DFT results

Formula & System & Method & Remark & Result \\
\hline
reaction Ti(N(CH3)2)CpN* → TiCpN* + N(CH3)2* on N/Ti-terminated TiN(100) & - & harmonic transition-state theory on RPBE//rev-vdW-DF2 & - & log10(k1/s⁻¹), forward step, T = 200 °C -3.1; log10(k1/s⁻¹), forward step, T = 300 °C -0.2; log10(k1/s⁻¹), forward step, T = 400 °C 1.8; 300 °C reverse rate constant per site at unit coverages, log10(k/s⁻¹) 5.3 \\
reaction OH* → H* + O* on Si-terminated tetragonal MoSi2(112) precovered with 12.1 O per nm² & in-plane cell area 1.24 nm² & harmonic transition-state theory on r2SCAN+rVV10//rev-vdW-DF2 & the same calculation in rev-vdW-DF2 missed its lab check on clean surfaces' barriers; the surface itself rearranges; the layer rearranges into a higher form than its reference, and a lower one may exist; the layer has a lower arrangement that the search missed; the barrier may be too high, as the path starts above the reactants' lowest state; may include a further rebuilding of the surface & log10(k1/s⁻¹), forward step, T = 200 °C -6.9; log10(k1/s⁻¹), forward step, T = 300 °C -3.5; log10(k1/s⁻¹), forward step, T = 400 °C -1.1; 300 °C reverse rate constant per site at unit coverages, log10(k/s⁻¹) 0.0 \\
Al(C₂H₅)Cl* → Al(C₂H₅)* + Cl* on the Al-terminated RuAl(100) surface & - & harmonic transition-state theory on rev-vdW-DF2 & this method missed its lab check on barriers & log10(k1/s⁻¹), forward step, T = 200 °C 6.7; log10(k1/s⁻¹), forward step, T = 300 °C 7.8; log10(k1/s⁻¹), forward step, T = 400 °C 8.6; 300 °C reverse rate constant per site at unit coverages, log10(k/s⁻¹) 10.7 \\
reaction NH3* + F* → NH2* + HF* on Rh(111) precovered with 6.0 N per nm² & in-plane cell area 1.01 nm² & harmonic transition-state theory on optB88-vdW//rev-vdW-DF2 & the same calculation in rev-vdW-DF2 missed its lab check on clean surfaces' barriers; the layer has a lower arrangement that the search missed; a lower minimum lies just before the saddle & log10 k_fwd (s⁻¹ per site, unit coverages) at 200 °C 3.5; log10 k_fwd (s⁻¹ per site, unit coverages) at 300 °C 5.1; log10 k_fwd (s⁻¹ per site, unit coverages) at 400 °C 6.2 \\
the reaction AlH(CH3)2* + ScCl3* → AlH(CH3)2Cl* + ScCl2* on Al/Sc-terminated Al3Sc(111) & - & harmonic transition-state theory on RPBE//rev-vdW-DF2 & the saddle has no imaginary mode on a rigid slab & log10 k_fwd (s⁻¹ per site, unit coverages) at 200 °C 1.4; log10 k_fwd (s⁻¹ per site, unit coverages) at 300 °C 3.5; log10 k_fwd (s⁻¹ per site, unit coverages) at 400 °C 5.0; 300 °C reverse rate constant per site at unit coverages, log10(k/s⁻¹) 9.4 \\
the reaction Ta(N(CH3)2)3(NH)* + H* → Ta(N(CH3)2)2(NH)* + HN(CH3)2* on N-terminated ε-TaN(10-11) & - & harmonic transition-state theory on rev-vdW-DF2 & this method missed its lab check on barriers; the saddle is only one stage's, and another may be higher; a much lower path may exist; DFT didn't follow the whole path & log10 k_fwd (s⁻¹ per site, unit coverages) at 200 °C -8.0; log10 k_fwd (s⁻¹ per site, unit coverages) at 300 °C -4.3; log10 k_fwd (s⁻¹ per site, unit coverages) at 400 °C -1.7; 300 °C reverse rate constant per site at unit coverages, log10(k/s⁻¹) -5.2 \\
the reaction CH3CCH2* → CH2CCH2* + H* on Cu(111) & - & harmonic transition-state theory on RPBE//rev-vdW-DF2 & - & log10(k1/s⁻¹), forward step, T = 200 °C 1.7; log10(k1/s⁻¹), forward step, T = 300 °C 3.6; log10(k1/s⁻¹), forward step, T = 400 °C 4.9; 300 °C reverse rate constant per site at unit coverages, log10(k/s⁻¹) 8.5 \\
SiClI(a) → SiI(a) + Cl(a) on CoSi(100)-Co/Si & - & harmonic transition-state theory on optB88-vdW//rev-vdW-DF2 & the same calculation in rev-vdW-DF2 missed its lab check on barriers & log10(k1/s⁻¹), forward step, T = 200 °C 9.8; log10(k1/s⁻¹), forward step, T = 300 °C 10.3; log10(k1/s⁻¹), forward step, T = 400 °C 10.6; 300 °C reverse rate constant per site at unit coverages, log10(k/s⁻¹) 9.5 \\
reaction of adsorbed AlH(CH₃)₂Cl with adsorbed Ti(CH₃)Cl₂ to give adsorbed Al(CH₃)₂Cl and adsorbed TiH(CH₃)Cl₂ on Al-terminated γ-TiAl(110) & - & harmonic transition-state theory on rev-vdW-DF2 & this method missed its lab check on barriers; a bond is so stretched that an adsorbate may be little more than its pieces; the saddle is only one stage's, and another may be higher; the barrier may be far too high, as the path may not begin at the reactant's lowest pose; the path may not begin at the reactant's pose; DFT didn't follow the whole path & log10 k_fwd (s⁻¹ per site, unit coverages) at 200 °C 8.6; log10 k_fwd (s⁻¹ per site, unit coverages) at 300 °C 9.2; log10 k_fwd (s⁻¹ per site, unit coverages) at 400 °C 9.6 \\
the reaction N(CH3)3* → CH3N(CH2)CH3* + H* on Ni-terminated δ-Ni2Si(100) (axes b < a < c) & - & harmonic transition-state theory on optB88-vdW//rev-vdW-DF2 & the same calculation in rev-vdW-DF2 missed its lab check on barriers & log10(k1/s⁻¹), forward step, T = 200 °C 1.2; log10(k1/s⁻¹), forward step, T = 300 °C 3.2; log10(k1/s⁻¹), forward step, T = 400 °C 4.6; 300 °C reverse rate constant per site at unit coverages, log10(k/s⁻¹) 7.2; log10 γ at 300 °C, γ = reaction probability per gas-surface collision -0.6 \\
reaction IrCl* → Ir* + Cl* on Ir(111) precovered with 7.8 CO per nm² & in-plane cell area 1.03 nm² & harmonic transition-state theory on optB88-vdW//rev-vdW-DF2 & the same calculation in rev-vdW-DF2 missed its lab check on clean surfaces' barriers; the layer rearranges into a higher form than its reference, and a lower one may exist & log10(k1/s⁻¹), forward step, T = 200 °C -2.7; log10(k1/s⁻¹), forward step, T = 300 °C -0.1; log10(k1/s⁻¹), forward step, T = 400 °C 1.7; 300 °C reverse rate constant per site at unit coverages, log10(k/s⁻¹) 7.4 \\
reaction Ru(EtCp)(dmpd)* → Ru(dmpd)* + (EtCp)* on Ru(0001) & dmpd: 2,4-dimethylpentadienyl & harmonic transition-state theory on RPBE//rev-vdW-DF2 & an adsorbed state has a lower form, perhaps behind a barrier; a lower path, on which other bonds change too, may exist; DFT didn't follow the whole path; the saddle is mainly another motion than the bond's breaking; the reactant is unbound in this method, so this means little & log10(k1/s⁻¹), forward step, T = 200 °C 0.5; log10(k1/s⁻¹), forward step, T = 300 °C 2.5; log10(k1/s⁻¹), forward step, T = 400 °C 4.0 \\
the reaction SiClF3* → SiF3* + Cl* on Si/Ti-terminated C54-TiSi2(131) (axes a < b < c) & - & harmonic transition-state theory on optB88-vdW//rev-vdW-DF2 & the same calculation in rev-vdW-DF2 missed its lab check on barriers & log10(k1/s⁻¹), forward step, T = 200 °C 11.1; log10(k1/s⁻¹), forward step, T = 300 °C 11.3; log10(k1/s⁻¹), forward step, T = 400 °C 11.5; 300 °C reverse rate constant per site at unit coverages, log10(k/s⁻¹) -4.7; log10 γ at 300 °C, γ = reaction probability per gas-surface collision -0.1 \\
the reaction Al(EtCp)* → Al* + (EtCp)* on Al/Ni-terminated NiAl(110) & - & harmonic transition-state theory on RPBE//rev-vdW-DF2 & - & log10(k1/s⁻¹), forward step, T = 200 °C -11.3; log10(k1/s⁻¹), forward step, T = 300 °C -7.0; log10(k1/s⁻¹), forward step, T = 400 °C -4.0; 300 °C reverse rate constant per site at unit coverages, log10(k/s⁻¹) 10.2; log10 γ at 300 °C, γ = reaction probability per gas-surface collision -11.0 \\
the reaction AlH(CH3)2* → Al(CH3)2* + H* on Al-terminated θ-CuAl2(001) precovered with 21.9 Cu per nm² & 1.46 nm² cell & harmonic transition-state theory on RPBE//rev-vdW-DF2 & the surface itself rearranges; the layer rearranges into a lower form than its reference; it may split as it lands; the layer has a lower arrangement that the search missed; the barrier may be too high, as the path starts above the reactants' lowest state; counts from the reactant's rearranged layer; the layer is metastable & log10(k1/s⁻¹), forward step, T = 200 °C 0.9; log10(k1/s⁻¹), forward step, T = 300 °C 3.2; log10(k1/s⁻¹), forward step, T = 400 °C 4.8 \\
Si₃H₈* + Cl* → SiH₃SiH₂SiH₂* + HCl* on the Si-terminated PtSi(011) surface (b < a < c) & - & harmonic transition-state theory on RPBE//rev-vdW-DF2 & - & log10 k_fwd (s⁻¹ per site, unit coverages) at 200 °C -3.2; log10 k_fwd (s⁻¹ per site, unit coverages) at 300 °C -0.6; log10 k_fwd (s⁻¹ per site, unit coverages) at 400 °C 1.3; 300 °C reverse rate constant per site at unit coverages, log10(k/s⁻¹) 3.8 \\